At the ωB97M-V without VV10//ωB97X-D3(BJ) level, gaseous AlCl2(OMe) (name: dichloro(methoxo)aluminium) shows a permanent dipole moment (PDM) of 1.71 D.